Computed values

When La3AlBr3 (I4_132) is calculated with r²SCAN+rVV10, the E_form is -1.46 eV atom⁻¹.
When Cu6Zn7Al4Se16 (I-43m) is calculated with r²SCAN, the E_form is -0.69 eV atom⁻¹.
When CdIn2Zr2S8 (Imm2) is calculated with r²SCAN+rVV10, the E_form is -1.22 eV atom⁻¹.
We ran HSE06 on AgMnF6 (P-1) and found that its E_form is -1.95 eV atom⁻¹.
When Sn13Ge4 (Fd-3m) is calculated with r²SCAN, the E_form is 0.06 eV atom⁻¹.
We ran r²SCAN on Li8Hf7N12 (C2/m) and found that its E_form is -1.54 eV atom⁻¹.
We ran r²SCAN on Zr2Mo2C3 (C2/m) and found that its E_form is -0.62 eV atom⁻¹.
When Sr7HgSc16Se32 (C2/m) is calculated with HSEsol, the E_form is -1.97 eV atom⁻¹.
We ran r²SCAN+rVV10 on GdIn7Se20 (P1) and found that its E_form is -0.55 eV atom⁻¹.
When Bi3Mg2Br4 (P3) is calculated with r²SCAN+rVV10, the E_form is -1.10 eV atom⁻¹.
When AcB6 (Pm-3m) is calculated with r²SCAN, the E_form is -0.61 eV atom⁻¹.
We ran r²SCAN+rVV10 on NaTmZrSe4 (P2/c) and found that its E_form is -1.78 eV atom⁻¹.